amorphous multicomponent oxide with In, Ga and Zn cations in a mole ratio of 2:1:3, O atom (bonded to 2 In and 2 Zn; 3.00 Å from the defect) at interstitial H (charge -1; as H on metal; nearest metals Zn at 1.7 Å, Zn at 1.7 Å, Zn at 2.6 Å, Zn at 2.7 Å and Zn at 3.0 Å); r2SCAN (remark: such values missed their lab check; a learned potential made the glass; usually not the lowest form at this charge; includes a lasting rearrangement of the glass); quadrupole coupling C_Q of ¹⁷O: 2.25 MHz; field-gradient asymmetry η: 0.70
hydroxylated monoclinic ZrO2(-111), with 4.5 bridging OH per nm², surface O atom (bonded to 2 Zr, and to C of the adsorbate; 0.6 Å below the adsorbate-free surface's top heavy atom) beside intact adsorbed CF3COOH, coverage 0.75 per nm²; HSE06 ΔSCF on r²SCAN+rVV10 geometries (remark: its lab check passed, but had no case like this; at best metastable, as a reacted form is lower; a bond of the surface opens); core-level O 1s binding energy (from the vacuum level of the adsorbate-free surface, calibrated to one measured line): 536.45 eV; core-level O 1s binding-energy shift (relative to the substrate's own line): 1.82 eV
amorphous multicomponent oxide with In, Ga and Zn cations in a mole ratio of 4:1:1, O atom (bonded to 4 In; to 5 In without the defect; 2.81 Å from the defect) at an O vacancy (charge +2; the missing O was bonded to 3 In and 2 Zn; nearest metals In at 2.3 Å, Zn at 2.5 Å, In at 2.5 Å, Zn at 2.5 Å and In at 2.6 Å); r2SCAN (remark: not checked against measurements; a learned potential made the glass; includes a lasting rearrangement of the glass; without the cell's charged background, about 0.2 eV higher per unit of positive charge; with the core hole its sign may differ); initial-state O 1s binding-energy shift (relative to its element's mean in the defect-free film): 0.44 eV; initial-state O 1s binding-energy shift (relative to the same atom without the defect): 0.30 eV
the gas-phase oxidative addition Co(CH2CHCH2)(CO)2 + HI → CoH(CH2CHCH2)I(CO)2; r²SCAN-D4//ωB97X-D3(BJ) (remark: the same calculation in ωB97M-V missed its lab check on transition metals' reaction enthalpies; a species has a lower, rearranged form; the path may end in a higher isomer of the product); reaction enthalpy at 298 K: -73.6 kJ/mol
Zn/Hf(0001) (single adatom, B step, triangular microfacet); transition-state theory on RPBE with PBEsol's prefactor (remark: the same calculation in r2SCAN+rVV10 missed its lab check on barriers); rate per path of hopping on the terrace (25 °C): 1.4e+09 s⁻¹; rate per path of hopping on the terrace (100 °C): 6.1e+09 s⁻¹; rate per path of hopping on the terrace (250 °C): 3.4e+10 s⁻¹; rate per path of hopping on the terrace (400 °C): 8.7e+10 s⁻¹
initially clean Mo(100) after adsorption of 10.1 H atoms per nm², 0.79 nm² cell; r²SCAN+rVV10 (remark: r2SCAN+rVV10's magnetism here may be an artefact); number of broken back bonds in the cell: 0
reaction Ni(dmap)2* → Ni(CH3N(CH3)CH2C(CH3)O)(dmap)* + H* on Al/Ni-terminated NiAl(110) precovered with 4.9 Al(CH3) per nm², 1.64 nm² cell, dmap: 1-dimethylamino-2-propoxide; harmonic transition-state theory on r²SCAN+rVV10//rev-vdW-DF2 (remark: the same calculation in rev-vdW-DF2 missed its lab check on clean surfaces' barriers; the layer rearranges into a higher form than its reference, and a lower one may exist; an adsorbed state may be short-lived; the barrier may be too high, as the path starts above the reactants' lowest state); log10 of the forward rate constant in s⁻¹ (200 °C): 3.2; log10 of the forward rate constant in s⁻¹ (300 °C): 5.1; log10 of the forward rate constant in s⁻¹ (400 °C): 6.5
polar orthorhombic HfO2 (space group Pca2_1) with 6.25% of the cations replaced by Y and 6.25% by Ta, (001) film at 0% biaxial strain, one quasi-random Hf28Y2Ta2O64 cell, lowest unconstrained path found for polarization reversal in 32 formula units; HSE06 on r²SCAN+rVV10 geometries; theoretical band gap (at the transition state): 5.43 eV
α-cristobalite SiO2(101) surface with 4.9 single silanol groups per nm², band of the Si-O stretch of OH bonded to Si (the lower in wavenumber of 2 such; one mode per cell) at the reacting site before the step O-Hf(C5H5)(NMe2)2* → O-HfH(C5H5)(NMe2)* + MeN=CH2 (earlier: HfCp(NMe2)3 binds at O-H and loses NMe2 as HNMe2), 1.6 nm² cell; rev-vdW-DF2 (remark: not checked against measurements); infrared intensity (per cell, field normal to the surface): 27 km/mol
diamond cubic Si in Fd-3m, cubic, defect pair of Zn at a substitutional site and Ge at a substitutional site, net spin 2 μB at charge 0 and 1 μB at charge -1; DD-r²SCAN (remark: the spin is unsure; such values missed their lab check); vertical emission energy if radiative (electron capture at charge 0): 0.74 eV; vertical photoionization energy (hole release from charge 0): 0.41 eV
near-interface V_O–Cl defect in the o-Hf0.5Zr0.5O2(100)/a-Al2O3 stack, 0.0 Å into the amorphous Al2O3 from interface 1; r2SCAN (remark: one site in one model; a metastable level in HSE06; the same calculation in HSE06 missed its lab check); transition level above valence band of orthorhombic Hf0.5Zr0.5O2 (+1/0): 4.41 eV; transition level above valence band of orthorhombic Hf0.5Zr0.5O2 (0/-1): 4.32 eV
cubic Y2O3, defect pair of substitutional F on the O site and substitutional Al on the Y site, charge +1, C1 symmetry, atom: the defect's Al, with 4 O as neighbours; r2SCAN; single-atom (Einstein) wavenumber (stiffest axis, with all other atoms held): 455 cm-1; single-atom (Einstein) wavenumber (middle axis, with all other atoms held): 418 cm-1; single-atom (Einstein) wavenumber (softest axis, with all other atoms held): 391 cm-1
In-Ga-O in the amorphous phase (In:Ga at. ratio 1:5), Ga atom (bonded to 4 O; 3.34 Å from the defect) at an O vacancy (charge 0; the missing O was bonded to 1 In and 2 Ga; nearest metals Ga at 1.3 Å, Ga at 1.4 Å, In at 2.6 Å, Ga at 3.3 Å and In at 3.7 Å); HSE06 on r²SCAN geometries (remark: such values missed their lab check; a learned potential made the glass); quadrupole coupling C_Q of ⁷¹Ga: -17.9 MHz
Ga-Zn-O in the amorphous phase (Ga:Zn at. ratio 1:1), H atom (neighbours Ga at 1.60 Å (which has 3 O), Ga at 2.02 Å (3 O); nearest O at 2.60 and 2.70 Å) at an O vacancy holding one H (charge 0; as H on metal; the missing O was bonded to 2 Ga and 2 Zn; nearest metals Ga at 1.7 Å, Ga at 1.9 Å, Zn at 2.2 Å, Zn at 2.4 Å and Zn at 3.5 Å); r2SCAN (remark: a learned potential made the glass; this form is never the stable one in HSE06); net s spin on the atom (in its PAW sphere): 0.019 electrons
the gas-phase protolysis Ir(Me-amd)(CO)2 + HI → IrI(CO)2 + HMe-amd, HMe-amd: N,N'-dimethylacetamidine, Me-amd: N,N'-dimethylacetamidinate; PBE0-D3(BJ)//ωB97X-D3(BJ) (remark: the same calculation in ωB97M-V missed its lab check on transition metals' reaction enthalpies); reaction enthalpy at 298 K: 42.3 kJ/mol
bilayer of a-HfO2 on top of a-SiO2, O atom (bonded to 1 Si at 1.62 Å and 1 Hf at 1.96 Å with an angle of 141°; 3.8 Å from the defect's centre; 0.7 Å into the amorphous SiO2 from the interface) at interstitial O (charge -2; 1.1 Å into the amorphous HfO2 from the interface) in a stack; HSE06 ΔSCF (remark: atoms' shifts narrowly missed their lab check; one small model of the interface; includes this model's interface dipole); core-level O 1s binding-energy shift (relative to the mean line inside the amorphous HfO2 without the defect): 0.13 eV
hexagonal La2O3(0001) hydroxylated to 10.0 OH groups/nm², C atom (in C4H12N2Zr; bonded to 3 H and N; one of 4 alike) of the adsorbed product of the step O-H* + O-Zr(NMe2)3* → (O)2Zr(NMe2)2* + HNMe2 (earlier: Zr(NMe2)4 binds at O-H and loses NMe2 as HNMe2), coverage 0.83 per nm²; r²SCAN on r²SCAN+rVV10 geometries (remark: one of several forms of this termination; the surface is metastable, as it has a lower form; the product may have lower forms; a little less sure, as it converged slowly); Bader charge of C (with the core hole, counting its charge): -0.76 e; adsorbate's gain of Bader electrons with the core hole (which overstates the charge transfer): 0.14
amorphous multicomponent oxide with In, Ga and Zn cations in a mole ratio of 1:3:6, O atom (bonded to 2 Ga and 1 Zn at 1.84 to 1.91 Å), defect-free, quenched sample 8; r2SCAN (remark: such values missed their lab check; a learned potential made the glass); quadrupole coupling C_Q of ¹⁷O: 5.72 MHz; field-gradient asymmetry η: 0.08
CH2CH2OH adsorbed on (111)-oriented rhodium after prior adsorption of 1.9 C₅H₅ groups per nm², 1.57 nm² cell; r²SCAN+rVV10//rev-vdW-DF2 (remark: the same calculation in rev-vdW-DF2 missed its lab check on clean surfaces; the slab's lower magnetic state isn't used; the clean surface's cell may differ in width); change in adsorption energy from the clean surface (positive if weaker): 0.16 eV
In-Zn-O in the amorphous phase (In:Zn at. ratio 5:1), O atom (bonded to 2 In and 2 Zn; 3.33 Å from the defect) at interstitial H (charge +1; as a hydroxyl; nearest metals In at 2.6 Å, In at 2.6 Å, In at 2.6 Å, In at 2.8 Å and Zn at 2.8 Å); HSE06 on r²SCAN geometries (remark: such values missed their lab check; a learned potential made the glass; includes a lasting rearrangement of the glass); quadrupole coupling C_Q of ¹⁷O: 2.60 MHz
amorphous InGaZnO4 of low density (4.75 g/cm³), metal with a share of the trapped electrons at an O vacancy holding one H (charge -1; with two electrons trapped on metals); r2SCAN (remark: such values missed their lab check, which had only other elements; a learned potential made the glass; most sites may ionize in a larger cell; some sites aren't minima in HSE06; some sites include a lasting rearrangement of the glass; most sites are probably less stable than at charge +1); size of the quadrupole coupling C_Q of ¹¹⁵In (mean over 30 sites where that is In): 281 MHz; size of the quadrupole coupling C_Q of ¹¹⁵In (lowest of 30 sites where that is In): 118 MHz; size of the quadrupole coupling C_Q of ¹¹⁵In (highest of 30 sites where that is In): 454 MHz; scatter (1σ) of the size of the quadrupole coupling C_Q of ¹¹⁵In (over 30 sites where that is In): 92 MHz; size of the quadrupole coupling C_Q of ¹¹⁵In (mean over the 10 sites where it's bonded to 3 O): 320 MHz
NH2* on Cl-precovered Ru(0001), 5.9 Cl nm⁻², 1.02 nm² cell; optB88-vdW//rev-vdW-DF2 (remark: the same calculation in rev-vdW-DF2 missed its lab check on clean surfaces); formation energy (against NH3(g) and H2(g)): -0.57 eV; change in adsorption energy from the clean surface (positive if weaker): 0.16 eV
amorphous In-Ga-Zn oxide (In:Ga:Zn = 2:3:1), Zn atom (bonded to 3 O; to 4 O without the defect; 1.77 Å from the defect) at an O vacancy (charge 0; the missing O was bonded to 2 Ga and 1 Zn; nearest metals Ga at 1.5 Å, Zn at 1.8 Å, In at 2.5 Å, Ga at 3.0 Å and Zn at 3.2 Å); HSE06 on r²SCAN geometries (remark: such values missed their lab check; a learned potential made the glass; the sign means little, as η is near 1); quadrupole coupling C_Q of ⁶⁷Zn: -16.9 MHz
loss of one H atom from adsorbed IrH(PF3)4 to the Al/Ir-terminated IrAl(110) surface, leaving Ir(PF3)4* and H*; harmonic transition-state theory on RPBE//rev-vdW-DF2 (remark: the barrier may be far too high, as the top wasn't joined to the reactant; no saddle, as the path falls straight to the products; further bonds break past the saddle; the reactant is unbound in this method, so this means little); log10 of the forward rate constant in s⁻¹ (200 °C): 1.4; log10 of the forward rate constant in s⁻¹ (300 °C): 3.4; log10 of the forward rate constant in s⁻¹ (400 °C): 4.8